Calculated properties

- sulfuric acid [No. 15]: r2SCAN+rVV10 average QTAIM atomic volume of H 1.4 Å^3, average QTAIM atomic volume of S 3.5 Å^3, average QTAIM atomic volume of O 16.5 Å^3
- C8H12Br2Se [C2/c]: r2SCAN+rVV10 average QTAIM atomic volume of C 7.9 Å^3, average QTAIM atomic volume of H 6.3 Å^3, average QTAIM atomic volume of Se 27.5 Å^3, average QTAIM atomic volume of Br 36.0 Å^3
- Sn3AsS6 [No. 11]: r2SCAN+rVV10 average QTAIM atomic volume of Sn 19.0 Å^3, average QTAIM atomic volume of As 20.5 Å^3, average QTAIM atomic volume of S 27.7 Å^3
- YSc4Rh5 [P4/mmm]: r²SCAN average QTAIM atomic volume of Y 14.2 Å^3, average QTAIM atomic volume of Sc 10.2 Å^3, average QTAIM atomic volume of Rh 23.4 Å^3
- silver chromium oxide Ag2CrO2 [No. 164]: r2SCAN+U average QTAIM atomic volume of Ag 17.6 Å^3, average QTAIM atomic volume of Cr 7.5 Å^3, average QTAIM atomic volume of O 11.3 Å^3
- Ba-Au-Sn compound Ba3Au2Sn2 [No. 12]: r²SCAN average QTAIM atomic volume of Ba 30.3 Å^3, average QTAIM atomic volume of Au 32.6 Å^3, average QTAIM atomic volume of Sn 44.2 Å^3
- Ca-Pd-Zn compound Ca3Pd3Zn [No. 63]: r²SCAN average QTAIM atomic volume of Ca 14.8 Å^3, average QTAIM atomic volume of Pd 29.8 Å^3, average QTAIM atomic volume of Zn 20.2 Å^3
- cesium calcium bromide CsCa2Br5 [No. 71]: r2SCAN+rVV10 average QTAIM atomic volume of Cs 37.7 Å^3, average QTAIM atomic volume of Ca 13.9 Å^3, average QTAIM atomic volume of Br 38.1 Å^3